Computed values

1. Sr₂Ir₄CuSb₃ (P4̄m2): vdW-DF-C09 density of states N(E) averaged over approximately EF ± 0.2 eV 0.554 states/eV per atom
2. V₄ZnAlC₂ (P6̄m2), +2% uniaxial strain along [1-100]: DFT-LDA density of states N(E) averaged over approximately EF ± 0.2 eV 0.575 states/eV per atom
3. Cr₂N (I4₁/amd): MS-B86bl density of states N(E) averaged over approximately EF ± 0.2 eV 1.052 states/eV per atom, ΔE relative to P3̄1m 56.73 meV/atom
4. TaGeW2Si2 (Amm2): GGA-PBEsol density of states N(E) averaged over approximately EF ± 0.2 eV 0.552 states/eV per atom
5. NbSn₂Se₆ (C2/m), at 1.5 GPa: LAK density of states N(E) averaged over approximately EF ± 0.2 eV 0.191 states/eV per atom
6. ordered Ba₀.₅Sr₀.₅HgSb (P3̄m1), at 4 GPa: WC density of states N(E) averaged over approximately EF ± 0.2 eV 0.304 states/eV per atom
7. hexagonal WC, +2.4% uniaxial strain along [1-100], other dimensions held: r2SCAN meta-GGA density of states N(E) averaged over approximately EF ± 0.2 eV 0.137 states/eV per atom, E_strain 13.14 meV/atom, axial stress under uniaxial loading (tensile positive) 16.48 GPa
8. Ca₂HfSnPN₃ (Pm): MS-PBEl density of states N(E) averaged over approximately EF ± 0.2 eV 0.029 states/eV per atom
9. SrCo₄P₃ (P4/mmm): BLYP density of states N(E) averaged over approximately EF ± 0.2 eV 0.555 states/eV per atom
10. IrRh₆Cd (P4/mmm), on the lattice of IrRh6Zn: DFT-LDA (remark: doubtful: the average over energy may be far from the value at the Fermi level itself, and can even change the other way) density of states N(E) averaged over approximately EF ± 0.2 eV 1.026 states/eV per atom
11. Ni7AlGe2 (I4/mmm), +1.5% biaxial strain in the (001) plane, other dimensions held: GGA-PBEsol density of states N(E) averaged over approximately EF ± 0.2 eV 0.452 states/eV per atom, E_strain 6.134 meV/atom, half-trace of the in-plane stress tensor (compression negative) 5.264 GPa
12. Hf3Ni3Ge2Si (P-62m): DFT-LDA density of states N(E) averaged over approximately EF ± 0.2 eV 0.502 states/eV per atom